DFT results

| Formula | Symmetry | Case | Functional | Remark | Substitution energy [eV] |
|---|---|---|---|---|---|
| rock-salt ScN | Fm-3m | Li substituting for Sc, 1 in 16 | DFT (r2SCAN) | - | 6.20 |
| AsO₂ | - | substitutional Se impurity at the O site (site 1 of 3) in a sheet, 1 in 16 | hybrid DFT (HSE06) | doubtful: it includes the strain energy of another functional's geometry | 1.80 |